MACE-MPA-0 (machine-learned potential) gives a neutral Ta-site vacancy (V(Ta)) in anti-CdI2-type tantalum hemicarbide (Ta-rich limit, 27-atom supercell) a defect formation enthalpy ΔHf of 4.40 eV.
DFT (PBE) gives a neutral Fe-site vacancy (V(Fe)) in FeCoNi [#156] (+1.5% biaxial (0001) strain, 27-atom supercell, elemental reference states) a defect formation enthalpy ΔHf of 1.53 eV.
DFT (LDA) gives a neutral Sb-on-As antisite (Sb(As)) in In2GaAsSb2 [#31] (24-site supercell, all Δμ = 0 relative to the elemental phases) (remark: doubtful: it includes the strain energy of another functional's geometry) a defect formation enthalpy ΔHf of 0.18 eV.
PET-OMAD-S (machine-learned potential) predicts that a neutral Cd-site vacancy (V(Cd)) (site 4 of 5) in Cd5Zn5S2Te8 [#1] (40-site supercell, all Δμ = 0 relative to the elemental phases) has a defect formation enthalpy ΔHf of 1.90 eV.